{"compound": "alpha-Al₂O₃", "space_group": "R3̄c", "system": "silicon-hydrogen pair (Si_Al–Hᵢ), charge -1, spin 1/2, about C3 symmetry, nucleus: Al with 6 O at 1.88 to 1.96 Å, 3.1 Å from the atom with the most spin", "method": "r2SCAN on HSE06 geometries", "remark": "the isotropic part lacks core polarization", "a_iso(²⁷Al) [MHz]": -6.14, "b(²⁷Al) = (A∥ − A_iso)/2 [MHz]": 0.74}
{"compound": "2H-AlN", "system": "vacancy-hydrogen pair (V_N–Hᵢ), charge +1, spin 1/2, about C1 symmetry, nucleus: Al with 3 N at 1.85 to 1.89 Å, with the most spin", "method": "HSE", "remark": "this charge is never the stable one; the isotropic part lacks core polarization", "a_iso(²⁷Al) [MHz]": 240, "b(²⁷Al) = (A∥ − A_iso)/2 [MHz]": 22.7}